otherwise clean silicon (001)-(2×1) surface, reaction SiH2Cl* → SiH2* + Cl* (decomposition of an adsorbed fragment; the group's Cl moves to a surface Si atom that is three or more bonds from its site, and its Si atom bonds to a surface Si atom that is two bonds from its site) at the two atoms of one dimer (Si-SiH2Cl and Si-Cl), A = 2.36 nm² per surface cell | transition-state theory on rev-vdW-DF2//r2SCAN+rVV10 (remark: r2SCAN+rVV10 missed its lab check on barriers; a state with two lone dangling bonds may have a lower, spin-polarized form) | log10(k/s⁻¹) at 400 °C 7.7 | log10(k/s⁻¹) at 600 °C 8.6 | log10(k/s⁻¹) at 800 °C 9.2 | log10(k/s⁻¹) at 1000 °C 9.6
methyl-capped low-cristobalite SiO₂(101) with 2.4 trimethylsiloxyl groups and 2.4 OH per nm², etch step (*O)Si(CH3)3 + HCl(g) + H2O(g) → (*O)SiCl(CH3)2 + CH4(g) + H2O(g) (HCl replacing CH3, with H2O as the proton's relay), surface area of 1.63 nm² per cell | transition-state theory on HSE06-D3(BJ)//r2SCAN+rVV10 (remark: r2SCAN+rVV10 missed its lab check on barriers; a higher saddle may lie on the way) | log10 of the rate coefficient in s⁻¹ for crossing the activation barrier from the adsorbed state, 25 °C -27.6 | log10 of the rate coefficient in s⁻¹ for crossing the activation barrier from the adsorbed state, 250 °C -10.3 | log10 of the rate coefficient in s⁻¹ for crossing the activation barrier from the adsorbed state, 600 °C -1.2
stepped Si(001)-(2×1) with rebonded SB steps, H-terminated except at the reaction site, reaction PH3(g) → PH2* + H* (dissociative adsorption; PH2 goes to the Si atom and H to the Ge atom) at two neighbouring rebonded atoms at a step's foot (bare Si and bare Ge), A = 4.73 nm² per surface cell | transition-state theory on r2SCAN+rVV10 (remark: this method missed its lab check on barriers) | lg(k/s⁻¹), adsorbed state → TS, at 400 °C 11.7 | lg(k/s⁻¹), adsorbed state → TS, at 600 °C 11.8 | lg(k/s⁻¹), adsorbed state → TS, at 800 °C 11.9 | lg(k/s⁻¹), adsorbed state → TS, at 1000 °C 12.0